Calculated properties

Crystal	Symmetry	System	Method	Average strain perpendicular to the loading direction [%]
VMo₂Si₃C₆	#156	ε_[1-100] = +1%, uniaxial	r2SCAN meta-GGA	-0.255